Within PBEsol ΔSCF on r2SCAN+rVV10 geometries, an F atom (in F4W; bonded to W; accepting an H bond from O; one of 2 alike) of the adsorbed product of the step O-H* + O-WF5* → (O)2WF4* + HF (earlier: WF6 binds at O-H and loses F as HF) on α-cristobalite SiO2(101) with 4.9 Q³ silanols/nm² (adsorbed at an areal density of 0.61/nm²) (remark: its lab check passed, but had no case like this; the product may have lower forms; less sure, as electrons probably drifted into a level that the hole pulls down) is found to have a BE(F 1s) relative to E_vac of the surface prior to adsorption (single-line experimental calibration) of 691.82 eV.
The gold–iron complex (Au_Si–Fe_i) in diamond cubic silicon (Fd-3m, cubic) (charge -1, spin 2, about Cs symmetry, nucleus: Si with 4 Si at 2.36 Å, 6.05 Å from the atom with the most spin, mean of 2 alike) was studied in r2SCAN on HSE06 geometries (remark: the ground state is unsure), where its Voronoi atomic spin population ρ equals 0.020 electrons.